Simulation summary

GeSnAs2 (R3m, No. 160)
functional: PET-OMat-S+D3(BJ) (machine-learned potential)
remark: without LO-TO splitting
maximum zone-center phonon frequency (no LO-TO splitting): 246 cm^-1

TcO3 (Pm-3m, No. 221)
functional: PET-MAD-S 1.6 (machine-learned potential)
remark: without LO-TO splitting
maximum zone-center phonon frequency (no LO-TO splitting): 633 cm^-1

zinc blende AlP (F-43m, No. 216), uniaxial strain ∥ [110]: +3.6%
functional: PET-OMat-S+D3(BJ) (machine-learned potential)
remark: without LO-TO splitting
maximum zone-center phonon frequency (no LO-TO splitting): 440 cm^-1
experimental value: unstrained AlP (zincblende, F-43m): zone-centre TO phonon = 54.5 meV

PbZn2SeTe2 (Imm2, No. 44)
functional: PET-OMAD-S (machine-learned potential)
remark: without LO-TO splitting
maximum zone-center phonon frequency (no LO-TO splitting): 187 cm^-1

B3P2As (I-4m2, No. 119)
functional: GGA-PBEsol
remark: without LO-TO splitting
maximum zone-center phonon frequency (no LO-TO splitting): 783 cm^-1

TiSiC2 (P3m1)
functional: GGA-PBE
remark: without LO-TO splitting
maximum zone-center phonon frequency (no LO-TO splitting): 791 cm^-1

Sn2PbSi (Pmm2, No. 25)
functional: PET-OMat-S (machine-learned potential)
remark: without LO-TO splitting
maximum zone-center phonon frequency (no LO-TO splitting): 287 cm^-1

InCuO (P-42m, No. 111)
functional: MACE-MPA-0 (machine-learned potential)
remark: without LO-TO splitting
maximum zone-center phonon frequency (no LO-TO splitting): 592 cm^-1

VTaNbC3 (I4mm, No. 107)
functional: SevenNet-l3i5 (machine-learned potential)
remark: without LO-TO splitting
maximum zone-center phonon frequency (no LO-TO splitting): 762 cm^-1

Ga2AlBN4 (Cm)
functional: PET-MAD-S 1.6 (machine-learned potential)
remark: without LO-TO splitting
maximum zone-center phonon frequency (no LO-TO splitting): 833 cm^-1

CaMgZn4As4 (P2/m, No. 10), under +2.25% shear between [100] and [010]
functional: GGA-PBEsol
remark: without LO-TO splitting
maximum zone-center phonon frequency (no LO-TO splitting): 233 cm^-1

CaSnO2 (P4mm, No. 99)
functional: rVV10
remark: without LO-TO splitting
maximum zone-center phonon frequency (no LO-TO splitting): 448 cm^-1

rutile SnO2 (P42/mnm)
functional: GGA-PBE
remark: without LO-TO splitting
maximum zone-center phonon frequency (no LO-TO splitting): 707 cm^-1
experimental value: highest zone-centre phonon = 782 cm⁻¹ (rutile, single crystal, B2g)

LaTiO2Se (P4/mmm, No. 123)
functional: SevenNet-0 (machine-learned potential)
remark: without LO-TO splitting
maximum zone-center phonon frequency (no LO-TO splitting): 334 cm^-1

ScYOsMg (F-43m, No. 216)
functional: GGA-PBEsol
remark: without LO-TO splitting
maximum zone-center phonon frequency (no LO-TO splitting): 285 cm^-1

L21 Ni2ZnGe, P = 1.5 GPa
functional: r²SCAN
remark: without LO-TO splitting
maximum zone-center phonon frequency (no LO-TO splitting): 223 cm^-1

Al2InGaO6 (R3, No. 146)
functional: MACE-MPA-0 (machine-learned potential)
remark: without LO-TO splitting
maximum zone-center phonon frequency (no LO-TO splitting): 666 cm^-1

RuNiSi2 (P2_1, No. 4)
functional: vdW-DF-cx
remark: without LO-TO splitting
maximum zone-center phonon frequency (no LO-TO splitting): 440 cm^-1

ZrTiS2Se2 (P3m1, No. 156)
functional: MACE-MPA-0+D3(BJ) (machine-learned potential)
remark: without LO-TO splitting
maximum zone-center phonon frequency (no LO-TO splitting): 324 cm^-1

GeSc2Te4 (I-4m2)
functional: LDA
remark: without LO-TO splitting
maximum zone-center phonon frequency (no LO-TO splitting): 222 cm^-1

Ag2PbGeTe4 (Ama2)
functional: MACE-MPA-0 (machine-learned potential)
remark: without LO-TO splitting
maximum zone-center phonon frequency (no LO-TO splitting): 197 cm^-1

LaZn (Pm-3m, No. 221), in the unit cell of YZn
functional: GGA-PBE
remark: without LO-TO splitting
maximum zone-center phonon frequency (no LO-TO splitting): 149 cm^-1

InVC2 (R3m, No. 160)
functional: GGA-PBE
remark: without LO-TO splitting
maximum zone-center phonon frequency (no LO-TO splitting): 802 cm^-1

SnSiO4 (F-43m, No. 216)
functional: PBE+U
remark: without LO-TO splitting
maximum zone-center phonon frequency (no LO-TO splitting): 1061 cm^-1